Computed values

compound	symmetry	method	result
ClIn<sub>5</sub>S<sub>5</sub>	P2<sub>1</sub>/m	r2SCAN	B/G 1.94; P-wave velocity V<sub>P</sub> 3.65 km/s; shear wave velocity 2.02 km/s; mean sound velocity v<sub>m</sub> 2.25 km/s; Debye temperature 230 K; minimum lattice thermal conductivity 0.51 W/(m·K)
Ga<sub>3</sub>RhRu<sub>2</sub>	P4/mmm	r2SCAN	Drude plasma frequency 5.92 eV; rms Fermi velocity ⟨v_F²⟩^(1/2) 5.48 ×10⁵ m/s; λ × ρ<sub>0</sub> 9.34 ×10⁻¹⁶ Ω m²; minimum plasma frequency 5.09 eV; maximum plasma frequency 6.30 eV; ρ<sub>0λ</sub> along the best axis 8.16 ×10⁻¹⁶ Ω m²
BaRhIn3Sn	Pmma	r2SCAN	CIELAB lightness 81; a* (CIELAB colour) -1; CIE b* 4; C*<sub>ab</sub> 4
Mo<sub>3</sub>O<sub>8</sub>Tl	C2/m	r2SCAN+U	O 2p orbital occupancy per atom 4.8; O 2p-band center vs. VBM (occupied states) -3.76 eV
Cu<sub>5</sub>Zn<sub>12</sub>Zr<sub>2</sub>	R-3m	r2SCAN	avg. Bader vol. (Zr) 16.3 Å3; avg. Bader vol. (Cu) 13.0 Å3; avg. Bader vol. (Zn) 14.1 Å3
Al<sub>2</sub>SnZr<sub>5</sub>	I4/mcm	r2SCAN	Sn 5p orbital occupancy per atom 3.1; E<sub>F</sub>-referenced center of mass of the occupied Sn 5p partial DOS -2.54 eV
CrMn3	P-4m2	r2SCAN	ε′(633 nm) 5.2; Im(ε) at 633 nm 18
Fe<sub>4</sub>GaIr<sub>2</sub>Si	P-4m2	r2SCAN	compression modulus 209 GPa
Na2ZnTi3O8	R3m	HSE06	computed direct band gap 4.25 eV; computed fundamental gap including spin–orbit effects 4.24 eV
Ba<sub>5</sub>GaO<sub>11</sub>Rh<sub>2</sub>	Pnma	r2SCAN shifted to the HSE06 gap	direct absorption onset at α = 10 μm⁻¹ 1.22 eV; ideal solar cell efficiency for a 0.5 μm thick absorber with direct absorption only 28.1 %
CrFeO<sub>6</sub>Sr<sub>2</sub>	P1	r2SCAN+U	single-crystal elastic constant C44 94.3 GPa; single-crystal elastic constant C55 96.4 GPa; single-crystal elastic constant C66 45.5 GPa; single-crystal elastic constant C14 4.4 GPa; single-crystal elastic constant C15 -11.3 GPa; single-crystal elastic constant C16 24.3 GPa
AgAlAu<sub>14</sub>	P4/mmm	r2SCAN	density of states at the Fermi level with spin-orbit coupling 0.34 per eV per atom